Simulation summary

Q: What does optB86b-vdW give for monoclinic ordered Sn₀.₁₂₅Ge₀.₁₂₅Si₀.₇₅ (Cm, monoclinic)?
A: The formation enthalpy is 0.09 eV atom⁻¹.

Q: What does WC give for monoclinic Se₄Sn₂TaTe₂ (C2/m, monoclinic) (remark: doubtful: it includes the strain energy of another functional's geometry)?
A: The formation enthalpy is -0.36 eV atom⁻¹.

Task: estimate the MS0 result for orthorhombic Ba₂PPd₃ (Pmm2, orthorhombic) (remark: doubtful: it includes the strain energy of another functional's geometry).
Answer: formation enthalpy -0.69 eV atom⁻¹

Q: What does PET-OMat-S (machine-learned potential) give for In4BSb5 (R3m)?
A: The formation enthalpy is 0.16 eV atom⁻¹.

Task: estimate the DFT-r2SCAN result for BSi2As (I-42d).
Answer: formation enthalpy -0.09 eV atom⁻¹

Q: What does MACE-MPA-0 (machine-learned potential) give for rhombohedral AlMg₃O₆Sc (R3m, rhombohedral)?
A: The formation enthalpy is -3.06 eV atom⁻¹.

Q: What does DFT-PBEsol give for tetragonal Mo₂NZr (P4/nmm, tetragonal)?
A: The formation enthalpy is -0.93 eV atom⁻¹.

Q: What does DFT-PBEsol give for Cd4Se3Te (Cmmm)?
A: The formation enthalpy is -0.40 eV atom⁻¹.

Q: What does MACE-MPA-0 (machine-learned potential) give for orthorhombic Al₆Ga₃Hf₂Zr (Fmmm, orthorhombic)?
A: The formation enthalpy is -0.43 eV atom⁻¹.

Q: What does DFT-r2SCAN give for monoclinic Ca₂H₈PdPt (C2/m, monoclinic)?
A: The formation enthalpy is -0.48 eV atom⁻¹.

Task: estimate the DFT-r2SCAN result for rhombohedral Ge₂Pb₅Sn (R3m, rhombohedral).
Answer: formation enthalpy 0.19 eV atom⁻¹

Q: What does DFT-r2SCAN give for tetragonal AlBaCuSi₂ (I-4m2, tetragonal)?
A: The formation enthalpy is -0.32 eV atom⁻¹.

Task: estimate the r²SCAN+rVV10 result for orthorhombic GaLa₂Zn (Pmm2, orthorhombic).
Answer: formation enthalpy -0.49 eV atom⁻¹

Task: estimate the MACE-MPA-0 (machine-learned potential) result for GaAl4P5 (I-4m2).
Answer: formation enthalpy -0.59 eV atom⁻¹

Q: What does DFT-r2SCAN give for NbOsP (F-43m)?
A: The formation enthalpy is -0.53 eV atom⁻¹.

Q: What does DFT (LDA) give for rhombohedral MgO₄Sc₂ (R3m, rhombohedral)?
A: The formation enthalpy is -3.50 eV atom⁻¹.